Simulation summary

1. PtInGe (P4/nmm, no. 129): r²SCAN calculated density 10.62 g/cm³, energy relative to the most stable decomposition products 24 meV atom⁻¹, atomization energy per atom 4.44 eV/atom, DOS(EF) 0.33 per eV per atom
2. Cu2SiSe3 (Cc, no. 9): r²SCAN calculated density 5.25 g/cm³, energy relative to the most stable decomposition products 19 meV atom⁻¹, atomization energy per atom 3.69 eV/atom; vs experimental value: density = 5.237 g/cm³ (β, monoclinic, X-ray density)
3. Ba3Ga3N5 (C2/c, no. 15): r²SCAN+rVV10 calculated density 6.07 g/cm³, energy relative to the most stable decomposition products 12 meV atom⁻¹, atomization energy per atom 4.38 eV/atom; vs experimental value: density = 6.004 g/cm³ (monoclinic, calculated from X-ray cell)
4. Ba2CaC6O6N6 (R-3, no. 148): r²SCAN calculated density 3.63 g/cm³, energy relative to the most stable decomposition products -16 meV atom⁻¹, atomization energy per atom 6.03 eV/atom
5. YRh4Ga3 (R-3m): r²SCAN calculated density 9.73 g/cm³, energy relative to the most stable decomposition products 25 meV atom⁻¹, atomization energy per atom 5.08 eV/atom, DOS(EF) 0.24 per eV per atom
6. Cr3Rh7 (C2/m, no. 12): r²SCAN calculated density 10.71 g/cm³, energy relative to the most stable decomposition products 11 meV atom⁻¹, atomization energy per atom 4.98 eV/atom, DOS(EF) 0.90 per eV per atom
7. In7Ge2 (P-31m): r²SCAN calculated density 7.07 g/cm³, atomization energy per atom 2.57 eV/atom, DOS(EF) 0.47 per eV per atom
8. In2MoO6 (P42/mnm, no. 136): r²SCAN+rVV10 calculated density 6.37 g/cm³, energy relative to the most stable decomposition products 47 meV atom⁻¹, atomization energy per atom 5.10 eV/atom
9. V2AgN (P63/mmc, no. 194): r²SCAN calculated density 7.50 g/cm³, energy relative to the most stable decomposition products 227 meV atom⁻¹, atomization energy per atom 4.84 eV/atom, DOS(EF) 0.42 per eV per atom
10. La2GeSi2 (Cmcm): r²SCAN+rVV10 calculated density 5.72 g/cm³, energy relative to the most stable decomposition products 13 meV atom⁻¹, atomization energy per atom 5.25 eV/atom, DOS(EF) 0.50 per eV per atom
11. Zr4ON3 (Cmmm, no. 65): r²SCAN calculated density 7.25 g/cm³, energy relative to the most stable decomposition products 78 meV atom⁻¹, atomization energy per atom 7.11 eV/atom, DOS(EF) 0.34 per eV per atom
12. Mg2Ga2TeS4 (P-3m1, no. 164): r²SCAN+rVV10 calculated density 3.74 g/cm³, energy relative to the most stable decomposition products 124 meV atom⁻¹, atomization energy per atom 3.74 eV/atom, DOS(EF) 0.09 per eV per atom
13. Cs2VF5 (P4/mmm): r²SCAN calculated density 3.87 g/cm³, energy relative to the most stable decomposition products -25 meV atom⁻¹
14. SrLa2Te4 (I-42d): r²SCAN+rVV10 calculated density 6.29 g/cm³, energy relative to the most stable decomposition products -1 meV atom⁻¹, atomization energy per atom 4.85 eV/atom
15. LaMg2Bi2 (P-3m1, no. 164): r²SCAN calculated density 6.50 g/cm³, energy relative to the most stable decomposition products 51 meV atom⁻¹, atomization energy per atom 3.03 eV/atom, DOS(EF) 0.52 per eV per atom
16. CaZn5 (P6/mmm, no. 191): r²SCAN calculated density 5.97 g/cm³, energy relative to the most stable decomposition products -20 meV atom⁻¹, atomization energy per atom 1.84 eV/atom, DOS(EF) 0.31 per eV per atom